## excess fluorine atom in a-Ta36Si14N50, mean over cells, most stable site half filled in equilibrium with ideal F2 gas
PBEsol on rescaled r²SCAN geometries results
remark: not checked against measurements; a cell of the glass isn't fully settled; a most stable site has a host atom moved to another place, and a lower one may have been missed; a learned potential made the glass
decadic logarithm of the 25 °C gas pressure in bars: -119.8
decadic logarithm of the 100 °C gas pressure in bars: -93.9
decadic logarithm of the 400 °C gas pressure in bars: -48.3

## polar orthorhombic (Pca21) Hf0.5Zr0.5O2 with Gd on 12.5% of the cation sites and F on 6.25% of the anion sites, stress-free, one quasi-random Hf14Zr14Gd4O60F4 cell
r²SCAN+rVV10 results
remark: not checked against measurements
VRH bulk modulus: 210 GPa
G_VRH: 102 GPa

## the gas-phase dissociative ionization e⁻ + Sc(NH2)(OEt)2 → Sc(NH2)(OEt) + OEt⁺ (rearranged) + 2 e⁻
ωB97M-V//ωB97X-D3(BJ) results
remark: not checked against measurements
0 K thermochemical threshold energy: 11.24 eV

## interstitial C near the interface of SiO2 on the polar faces of 4H-SiC (model 3), 0.6 Å into the amorphous SiO2 from interface 2, the C face, (000-1), of 4H-SiC against SiO2, bonded to 1 C + 1 O at charge +2, bonded to 1 C + 1 H + 1 O + 1 Si at charge -2
HISS results
remark: one site in one model; includes a wider rearrangement of the stack; the defect moves or rebonds away from this site; a charge may be bound only by the small cell; the same calculation in HSE06 missed its lab check
effective correlation energy U_eff at charge state -1: -1.02 eV

## the gas-phase oxidative addition IrH(PF3)3 + HCl → IrH2Cl(PF3)3
ωB97X-D3(BJ) results
activation entropy at 298 K and 1 bar relative to the separated reactants on the singlet surface: -150.7 J/(mol K)
zero-point vibrational energy contribution to the enthalpy of activation from separated reactants along the singlet path: 1.0 kJ/mol

## decomposition of adsorbed Ir(acac)3 to adsorbed Ir(acac)2 and adsorbed acetylacetonate on the iridium (211) surface precovered with 2.2 boron atoms per square nanometer, 1.82 nm² cell, acac: acetylacetonate
optB88-vdW//rev-vdW-DF2 results
remark: the same calculation in rev-vdW-DF2 missed its lab check on clean surfaces' barriers; DFT didn't follow the whole path; the clean surface's value is doubtful
coverage-induced shift of the transition-state energy from its clean-surface value, both relative to the gas phase: -0.23 eV

## pristine Mo(110) slab, band of the antisymmetric W-Cl stretch of Cl bonded to Mo and W (one mode per cell) at the reacting site after the step WCl5 → WCl4* + Cl*, 1.1 nm² cell
DFT-PBEsol results
remark: not checked against measurements; the product may have lower forms
out-of-plane IR intensity per cell: 0.1 km/mol

## a-InGaO (In:Ga = 1:1), O atom (bonded to 2 In and 2 Ga; to 1 In and 2 Ga without the defect; 3.07 Å from the defect) at an O vacancy (charge 0; the missing O was bonded to 2 In and 1 Ga; nearest metals Ga at 1.6 Å, In at 2.0 Å, In at 2.3 Å, In at 3.6 Å and In at 3.7 Å)
HSE06 on r²SCAN geometries results
remark: such values missed their lab check; a learned potential made the glass
electric quadrupole coupling constant C_Q of the O-17 nucleus: 3.94 MHz

## gaseous Mg(SiH3)2, name: bis(silyl)magnesium
binary-encounter-Bethe (BEB) theory on G0W0 levels//ωB97X-D3(BJ) results
remark: this method missed its lab check
maximum total electron-impact ionization cross section: 13.6 Å²

## w-aluminum nitride, defect pair of an yttrium dopant on an aluminum site and a beryllium dopant on an aluminum site, charge 0, spin 1/2, about C1 symmetry, nucleus: Al with 4 N at 1.84 to 1.94 Å, 1.94 Å from the atom with the most spin
DD-PBE0 on HSE06 geometries results
remark: the isotropic part lacks core polarization
²⁷Al Fermi contact coupling A_iso: -19.1 MHz
axial part b of the aluminum-27 hyperfine interaction (A∥ = A_iso + 2b): 0.75 MHz

## hydroxylated α-Al2O3(0001), with 15.3 bridging OH per nm², band of the O-H stretch of hydrogen-bonded OH bonded to two Al (the lower in wavenumber of 2 such; one mode per cell) at the reacting site after the step O-H* + Si(nPr)Cl3 → O-Si(nPr)Cl2* + HCl, 1.4 nm² cell
DFT-PBEsol results
remark: not checked against measurements; the product may have lower forms; rough, from few k-points
infrared band strength per cell, summed over the two in-plane axes: 500 km/mol

## solid In(iPr-guan)2Cl, molecular crystal, space group P21/c, 4 formula units per primitive cell, hypothetical packing copied from the Al analogue
r²SCAN+rVV10//rev-vdW-DF2 results
remark: the same calculation in rev-vdW-DF2 missed its lab check on differences between like compounds
sublimation energy at 0 K without ZPE: 144.4 kJ/mol
subl. enthalpy (298 K, ΔE_static − 2RT approximation): 139.4 kJ/mol

## CdMg3Te4 (P-43m, #215), erbium dopant on a cadmium site, an ordered alloy
r²SCAN+rVV10 with HSE06 band edges + a hydrogenic model with r²SCAN's band mass results
remark: spin-orbit coupling matters here, and is left out; the host's gap may be too narrow; this method missed its lab check; 4f levels left out
(0/+1) defect level above the top of the valence band: 2.71 eV
(0/+1) defect level below the bottom of the conduction band: 0.04 eV

## In2O3 with an amorphous structure, O atom (bonded to 3 In at 2.07 to 2.16 Å), defect-free, quenched sample 7
HSE06 on r²SCAN geometries results
remark: such values missed their lab check; a learned potential made the glass
electric quadrupole coupling constant C_Q of the O-17 nucleus: 5.29 MHz

## ethanol adsorbed on clean Au(111), coverage 0.86 per nm², intact
rev-vdW-DF2 results
remark: the same calculation in r2SCAN+rVV10 missed its lab check; the real surface's reconstruction is left out
energy of adsorption, negative when adsorption is favorable: -0.44 eV

## nickel (Fm-3m, #225), self-supporting film (orientation (111), thickness 0.4 nm), 2 atomic layers, 300 K, current along [10-1]
r²SCAN on rescaled PBEsol geometries results
remark: not checked against measurements
ballistic conductance per unit width for a Fermi level shift of -0.2 eV: 7.19 G₀/nm
ballistic conductance per unit width for a Fermi level shift of -0.1 eV: 7.63 G₀/nm
ballistic conductance per unit width for a Fermi level shift of +0.1 eV: 8.93 G₀/nm
ballistic conductance per unit width for a Fermi level shift of +0.2 eV: 9.58 G₀/nm